DFT results

O4ScTa (Cmmm), Sc_Ta (q = 0), periodic cell with 24 atoms
functional: HSE03
theoretical largest gap near E_F: 3.714 eV
theoretical E_LUMO − E_HOMO: 0.075 eV
net μ_spin per cell: 1.998 μB
max. atomic spin moment m_s: 0.355 μB

AsFe2(100) surface (P4/nmm), 8.9 Å slab
functional: WC
remark: doubtful: it includes the strain energy of another functional's geometry
surface energy: 2.1 J/m2

Ruddlesden–Popper Ir2O7Sr3 (Ccce), H_i (q = 0), periodic cell with 48 atoms
functional: DFT (r2SCAN)
mean density of states in a window of roughly ±0.4 eV centred on E_F: 0.442 states/eV per atom

Si, Sb_Si, on 1 of 32 sublattice sites
functional: TPSS
theoretical largest gap near E_F: 0.579 eV
theoretical E_LUMO − E_HOMO: 0.000 eV
experimental value: undoped Si (diamond structure, Fd-3m): band gap = 1.12 eV

Li2MgPb(0001) surface (P63/mmc), 17.3 Å slab
functional: HSEsol
remark: doubtful: the k-mesh, or the interpolation on it, may be too coarse
electron work function: 3.0 eV

AlC2Ti(10-10) surface (R-3m), 3.6 Å slab
functional: DFT-PBE
electron work function: 4.0 eV

wurtzite SZn(10-10) surface (P63mc), 6.7 Å slab
functional: DFT-PBE
VBM depth below vacuum: 6.0 eV
experimental value: SZn (phase not stated): ionisation energy = 7.5 eV (photothreshold)

fluorite-type CoSi2 (Fm-3m)
functional: AM05
mean density of states in a window of roughly ±0.4 eV centred on E_F: 0.380 states/eV per atom